DFT results

When MoO2Cl2 adsorbed on a full inhibitor layer of aniline (bound by aniline + OH* → C6H6N* + H2O; 4.9 per nm²) on ZnO(0001) (wurtzite, hydroxylated, bridging OH 5.6/nm²) (in-plane cell area 1.44 nm², pressure of the gas 10 Pa) is calculated with transition-state theory on rev-vdW-DF2//r2SCAN+rVV10 (remark: not checked against measurements; the polar slab has an unscreened field; with estimated vibrations), the log10 of the equilibrium fractional coverage by the intact molecule at 400 °C, ignoring reactions is -11.1. When the reaction Mo(NtBu)2(NMe2)2 → Mo(NtBu)2(NMe2)* + NMe2* (Mo(NtBu)2(NMe2)2 = bis(tert-butylimido)bis(dimethylamido)molybdenum) at a full inhibitor layer of butanethiol (bound by BuSH → C4H9S* + ½ H2; 6.1 per nm²), less one molecule per cell, on clean W(110) (in-plane cell area 1.48 nm², pressure of the gas 10 Pa) is calculated with transition-state theory on rev-vdW-DF2//r2SCAN+rVV10 (remark: not checked against measurements; a surface atom is drawn up, over an unknown barrier; from a constrained structure, not a true saddle; the reference layer relaxed to a lower form; with estimated vibrations), the Arrhenius parameter E$_a$ for the rate constant from the adsorbed state at 250 °C is 6.69 eV, the log10 of the rate constant from the adsorbed state in s⁻¹ at 250 °C is -55.2 and the log10 of the reactive uptake coefficient at 250 °C is -69.5. When the reaction [C4H9S]* + InMe3 → Me* + [C4H9S]InMe2 (InMe3 = trimethylindium) at a full inhibitor layer of butanethiol (bound by BuSH → C4H9S* + ½ H2; 5.6 per nm²) on bare TiN(100) (1.78 nm² cell, gas at 10 Pa) is calculated with transition-state theory on optB88-vdW//r2SCAN+rVV10 (remark: not checked against measurements; from a constrained structure, not a true saddle; the constraint may raise the top; the reference layer relaxed to a lower form; with estimated vibrations), the log10 of the reactive uptake coefficient at 250 °C is -21.6. When trichloro(cyclopentadienyl)hafnium adsorbed on a full inhibitor layer of aniline (bound by aniline + OH* → C6H6N* + H2O; 4.2 per nm²), less one molecule per cell, on a-HfO$_2$ (6.7 OH/nm²) (in-plane cell area 1.19 nm², pressure of the gas 10 Pa) is calculated with transition-state theory on HSE06-D3(BJ)//r2SCAN+rVV10 (remark: not checked against measurements; one patch of a glass that a learned potential made; with estimated vibrations), the log10 of the equilibrium fractional coverage by the intact molecule at 250 °C, ignoring reactions is -5.8. When the reaction C8H20NSi* → CH2* + C7H18NSi* at a full inhibitor layer of butyl(dimethylamino)dimethylsilane (bound by SiMe2(nBu)(NMe2) → SiC8H20N* + ½ H2; 1.3 per nm²) on clean Cu(111) (1.48 nm² supercell) is calculated with transition-state theory on rev-vdW-DF2//r2SCAN+rVV10 (remark: r2SCAN+rVV10 missed its lab check on layers' densities and losses; an unconfirmed saddle; other bonds change too; the saddle may be that of another motion; with estimated vibrations), the k$_B$ T² d ln k$_{fwd}$/dT at 250 °C is 1.60 eV, the log10 k$_{fwd}$ (k$_{fwd}$ in s⁻¹) at 250 °C is -1.9 and the log10(forward TOF / s⁻¹) at 250 °C, without the back reaction is -1.9. We ran rev-vdW-DF2//r2SCAN+rVV10 on the reaction C4H7O* + H2 → C4H8O + H* at a full inhibitor layer of butanoic acid (bound by nPrCOOH → C4H7O* + O* + ½ H2; 3.9 per nm²) on clean Mo(110) (1.54 nm² supercell) (remark: r2SCAN+rVV10 missed its lab check on layers' densities and losses; the top comes before the co-reactant splits) and found that its transition-state energy relative to the adsorbed state is 0.24 eV and its TS energy relative to separated reactants is 0.29 eV. We ran HSE06-D3(BJ)//r2SCAN+rVV10 on the reaction Si-H* + RuCp2 → Si-Ru(C5H5)* + CpH (with further changes of bonds; RuCp2 = bis(cyclopentadienyl)ruthenium) on Si0.5Ge0.5(100)-(2×1), with one H on each dimer atom (1.22 nm² cell) (remark: r2SCAN+rVV10 missed its lab check on barriers; one random arrangement of the alloy) and found that its transition-state energy relative to the adsorbed state is 1.79 eV and its TS energy relative to separated reactants is 1.09 eV. When methoxo(methyl)bis(methylcyclopentadienyl)hafnium adsorbed on bare Ru(0001) (1.01 nm² cell) is calculated with transition-state theory on optB88-vdW//r2SCAN+rVV10 (remark: not checked against measurements; crowded by its periodic images; the adsorbed molecule has a nearly broken bond), the Arrhenius activation energy of molecular desorption at 250 °C is 1.82 eV, the log10 of the rate coefficient for molecular desorption in s⁻¹ at 150 °C is -0.1, the log10 of the rate coefficient for molecular desorption in s⁻¹ at 250 °C is 4.0, the log10 of the rate coefficient for molecular desorption in s⁻¹ at 350 °C is 6.8 and the log10 of the rate coefficient for molecular desorption in s⁻¹ at 450 °C is 8.8.